{"compound": "orthorhombic ordered Sc₀.₂₅Ga₀.₂₅Al₀.₅N", "space_group": "Cmc2₁, No. 36", "method": "HSE06", "formation energy per atom [eV/atom]": -1.29}
{"compound": "monoclinic Zr₂Rb₃I₇", "space_group": "C2/c, No. 15", "method": "r²SCAN+rVV10", "formation energy per atom [eV/atom]": -1.34}
{"compound": "orthorhombic Zn₂MgSe₃", "space_group": "Cmc2₁, No. 36", "method": "HSEsol", "formation energy per atom [eV/atom]": -1.04}
{"compound": "InGaAs2", "space_group": "Pmc21", "method": "r²SCAN+rVV10", "formation energy per atom [eV/atom]": -0.38}
{"compound": "monoclinic Sn₂MnSr₂O₈", "space_group": "C2/m, No. 12", "method": "r²SCAN+U", "formation energy per atom [eV/atom]": -2.40}
{"compound": "tetragonal Zn₂Ir₄KAs₂", "space_group": "P4/mmm, No. 123", "method": "r²SCAN", "formation energy per atom [eV/atom]": -0.31}
{"compound": "Rh4GaGeAs2", "space_group": "P1", "method": "r²SCAN+rVV10", "formation energy per atom [eV/atom]": -0.46}
{"compound": "rhombohedral Al₃O₇P", "space_group": "R3m, No. 160", "method": "r²SCAN", "formation energy per atom [eV/atom]": -3.05}
{"compound": "triclinic ordered CsSbTe₀.₅Se₁.₅", "space_group": "P-1, No. 2", "method": "r²SCAN+rVV10", "formation energy per atom [eV/atom]": -0.79}
{"compound": "CsIn2Te4", "space_group": "I422", "method": "r²SCAN+rVV10", "formation energy per atom [eV/atom]": -0.53}
{"compound": "orthorhombic SrSiB₂O₆", "space_group": "Ibam, No. 72", "method": "r²SCAN", "formation energy per atom [eV/atom]": -2.89}
{"compound": "tetragonal WSnCu₆S₈", "space_group": "P-4m2, No. 115", "method": "r²SCAN", "formation energy per atom [eV/atom]": -0.44}